First-principles data

## P2S3SeZr4 [Pm]
HSE03+SOC results
remark: doubtful: it includes the strain energy of another functional's geometry
energy of mixing ΔE_mix (reference states: Zr2PS2 and Zr2PSe2, both in space group R-3m): 0.540 meV/atom